Calculated properties

Re2V (space group Fd-3m, No. 227), fixed VMn2 cell | PBEsol (remark: doubtful) | θ_D from elastic constants 440.4 K
Pd2Ga (space group C2/m) | r²SCAN | θ_D from elastic constants 274.8 K